At the DFT (PBEsol) level, tetragonal Ba4 Br1 Sb1 Se2 [I4/mmm, No. 139] shows a hole mass (harmonic mean over directions) of 0.278 m_e, a shear modulus (Hill average) of 18.92 GPa, a Young's modulus (Hill average) of 47.66 GPa, an elastic constant C11 of 82.65 GPa, an elastic constant C12 of 9.63 GPa and an elastic constant C13 of 9.79 GPa.
At the GLLB-SC level, trigonal Ge1 I6 Sc1 Tl1 [P312, No. 149] shows a hole mass (harmonic mean over directions) of 3.590 m_e.
At the LAK level, orthorhombic Br1 Cl2 F4 I1 K4 [Amm2, No. 38] shows a hole mass (harmonic mean over directions) of 2.062 m_e.
According to DFT-LDA, hexagonal Br2 I1 K1 [P6₃/mmc, No. 194] has a hole mass (harmonic mean over directions) of 1.500 m_e.
At the DFT (PBEsol) level, rhombohedral Ag2 Br6 P1 Tl1 [R3̄, No. 148] shows a hole mass (harmonic mean over directions) of 0.449 m_e, a shear modulus (Hill average) of 7.23 GPa, a Young's modulus (Hill average) of 18.31 GPa, an elastic constant C11 of 30.34 GPa and an elastic constant C12 of 13.11 GPa.
At the SG4 level, monoclinic C1 F1 O3 Rb2 Tl1 [P2₁/m, No. 11] (remark: doubtful) shows a hole mass (harmonic mean over directions) of 5.064 m_e.
According to r2SCAN meta-GGA, rhombohedral indium lithium iodide (In₄LiI₅) [R3̄m, No. 166] has a hole mass (harmonic mean over directions) of 0.314 m_e.
According to mBJ, Ca2ScNbO6 [R-3] (remark: doubtful) has a hole mass (harmonic mean over directions) of 3.652 m_e.
At the HSE06 hybrid DFT level, rhombohedral Gd6 O12 Te1 [R3̄, No. 148] shows a hole mass (harmonic mean over directions) of 1.758 m_e, a shear modulus (Hill average) of 70.11 GPa, a Young's modulus (Hill average) of 181.5 GPa, an elastic constant C11 of 237.8 GPa, an elastic constant C12 of 112.7 GPa and an elastic constant C13 of 93.33 GPa.
According to DFT-LDA, tetragonal ordered Ge₀.₂Si₀.₈C [I4̄, No. 82] has a hole mass (harmonic mean over directions) of 0.477 m_e.
According to LDA (VWN), cubic barium zirconium lead oxide (Ba₂ZrPbO₆) [Fm3̄m, No. 225] (remark: doubtful) has a hole mass (harmonic mean over directions) of 1.242 m_e.
At the DFT (PBEsol) level, tetragonal magnesium cadmium zinc oxide (Mg₂CdZnO₄) [I4̄2m, No. 121] shows a hole mass (harmonic mean over directions) of 0.693 m_e, a shear modulus (Hill average) of 35.18 GPa, a Young's modulus (Hill average) of 96.20 GPa, an elastic constant C11 of 148.5 GPa and an elastic constant C12 of 110.5 GPa.
At the vdW-DF3-opt1 level, trigonal Hg1 Pb3 Se2 Te2 [P3m1, No. 156] (remark: doubtful) shows a hole mass (harmonic mean over directions) of 0.486 m_e.
At the r2SCAN meta-GGA level, monoclinic sodium yttrium bismuth oxide (Na₂YBiO₄) [P2/m, No. 10] shows a hole mass (harmonic mean over directions) of 1.049 m_e.
According to r2SCAN meta-GGA, triclinic indium aluminum gallium nitride (In₂AlGa₃N₆) [P1, No. 1] has a hole mass (harmonic mean over directions) of 0.405 m_e.
At the DFT (PBEsol) level, rhombohedral Li1 S1 Se1 Y1 [R3m, No. 160] shows a hole mass (harmonic mean over directions) of 0.759 m_e.
According to r2SCAN meta-GGA, orthorhombic As1 O4 Sc1 [Cmmm, No. 65] has a hole mass (harmonic mean over directions) of 1.817 m_e.
According to r2SCAN meta-GGA, trigonal As2 Ga1 In2 P1 [P3m1, No. 156] has a hole mass (harmonic mean over directions) of 0.077 m_e.
According to WC, triclinic Cd1 Mg1 S1 Se1 [P1, No. 1] (remark: doubtful) has a hole mass (harmonic mean over directions) of 0.496 m_e.
At the DFT (PBEsol) level, cubic rubidium potassium sodium phosphide (RbKNaP) [F4̄3m, No. 216] shows a hole mass (harmonic mean over directions) of 0.382 m_e, a shear modulus (Hill average) of 4.66 GPa, a Young's modulus (Hill average) of 12.97 GPa, an elastic constant C11 of 32.27 GPa and an elastic constant C12 of 14.02 GPa.
At the optB88-vdW level, SrPtO3 [Cmcm] (remark: doubtful) shows a hole mass (harmonic mean over directions) of 1.996 m_e.
According to r2SCAN meta-GGA, orthorhombic potassium lithium tin telluride (K₂Li₂SnTe₄) [Fmm2, No. 42] has a hole mass (harmonic mean over directions) of 0.705 m_e.
At the r2SCAN+rVV10 level, monoclinic As1 Ba1 O8 P1 Zr1 [Cm, No. 8] (remark: doubtful) shows a hole mass (harmonic mean over directions) of 4.299 m_e.
According to HLE17, trigonal strontium indium phosphide (SrInP) [P3m1, No. 156] has a hole mass (harmonic mean over directions) of 0.321 m_e.
At the r2SCAN+rVV10 level, tetragonal Bi1 Mg2 Na2 Sb1 [P4mm, No. 99] shows a hole mass (harmonic mean over directions) of 0.362 m_e.
According to DFT (PBEsol), tetragonal lutetium chromium oxide (Lu₂CrO₆) [I4̄2m, No. 121] has a hole mass (harmonic mean over directions) of 2.106 m_e, a shear modulus (Hill average) of 40.65 GPa, a Young's modulus (Hill average) of 111.4 GPa, an elastic constant C11 of 192.0 GPa and an elastic constant C12 of 120.1 GPa.
According to r2SCAN meta-GGA, rhombohedral lanthanum molybdenum sulfide (La₆MoS₁₂) [R3̄, No. 148] has a hole mass (harmonic mean over directions) of 1.478 m_e.
According to HSE06 hybrid DFT, In2GaAsSb2 [P-4m2] (remark: doubtful: the gap is so narrow that the bands may be inverted) has a hole mass (harmonic mean over directions) of 0.049 m_e.
According to DFT (PBEsol), orthorhombic Au2 P1 Rb1 Se4 [I222, No. 23] has a hole mass (harmonic mean over directions) of 0.459 m_e.
At the DFT-LDA level, rhombohedral In1 Mg2 O6 Sb1 [R3, No. 146] shows a hole mass (harmonic mean over directions) of 2.637 m_e.
According to HSE06 hybrid DFT, monoclinic cesium potassium actinium telluride (Cs₂KAc₃Te₆) [C2/m, No. 12] has a hole mass (harmonic mean over directions) of 0.485 m_e and an energy of mixing from CsAcTe2 and KAcTe2 in the R-3m structure of 9.004 meV/atom.
At the HLE17 level, MgCd2BeTe4 [Pm] shows a hole mass (harmonic mean over directions) of 0.435 m_e.